Calculations on a neutral Sn-on-Si antisite (Sn_Si) (site 3 of 4) in SnSi4C3Ge2 (space group P3m1, trigonal) (30-atom supercell) with DFT (PBEsol) yield a mean outward shift of the defect site's first shell of neighbours of 0.290 Å and a largest shift of a host atom of 0.290 Å.
Calculations on Cu2InAlO4 (space group Pnnm) with HSE06+D3(BJ) yield a theoretical widest gap near the Fermi level of 2.427 eV and a theoretical gap between filled and empty levels of 2.427 eV.
With DFT (LDA), we obtain for the (11-20) surface of ordered Ga0.5Al0.5N (space group P3m1, trigonal) (6.3-Å-thick slab) (remark: doubtful: it includes the strain energy of another functional's geometry) a surface energy of 2.24 J/m2.
With HSE03, we obtain for a sheet of GeBi2Te4 (space group R-3m) (2 layers) an electron affinity of 4.24 eV.